Simulation summary

first transition state in the aqueous cleavage of the Zr-O bond of Zr(OSiH3)2(OH)-OSiH3 (a cluster model of a silicate of Zr) by HCl, 3 further explicit waters, etchant at 1 mol/L, its parts already together, a path on which the metal first binds the new group; at this point: Zr-Cl forms; B3LYP-D4/C-PCM; Zr-O distance (bond to the leaving group): 2.010 Å; magnitude of the imaginary frequency: 192 cm-1; Zr-Cl distance (forming bond): 3.201 Å; angle between the forming bond and the bond to the leaving group: 77 degrees
gas-phase reaction Zr(N(CH3)2)4 + C6H5OH → Zr(OC6H5)(N(CH3)2)3 + HN(CH3)2, second reactant: a molecular model of a phenolic hydroxyl; surface modeled: an oxidised carbon mask, or a resist; ωB97X-D3(BJ); Zr-O distance (new bond in the first product): 2.00 Å; Zr-O Mayer bond order (new bond in the first product): 0.77; Hirshfeld charge on the Zr in the first product: 0.70 e; H-N distance (new bond in the second product): 1.01 Å; H-N Mayer bond order (new bond in the second product): 0.98